Calculated properties

Q: What does r²SCAN+D4 give for Ca3S2Te in P-3m1 (-2.25% biaxial strain in the (0001) plane, other dimensions held)?
A: The E_strain is 11.26 meV per atom and the avg. in-plane stress (+ = tension) is -3.141 GPa.

Task: estimate the Tersoff (force field) result for Ge5Si3 in Cm (+1% biaxial strain in the (010) plane).
Answer: E_strain 2.494 meV per atom and avg. in-plane stress (+ = tension) 1.815 GPa

Q: What does SevenNet-l3i5 (machine-learned potential) give for MnFeInGa in Pmmm, #47 (-1% (010) biaxial strain) (remark: doubtful: it relaxed to a cell whose proportions differ from the given one's by over 8%)?
A: The E_strain is 0.817 meV per atom and the avg. in-plane stress (+ = tension) is -0.901 GPa.

Task: estimate the vdW-DF-cx result for SrSeO4 in I41/a (-2.25% biaxial strain in the (001) plane).
Answer: E_strain 6.790 meV per atom and avg. in-plane stress (+ = tension) -3.549 GPa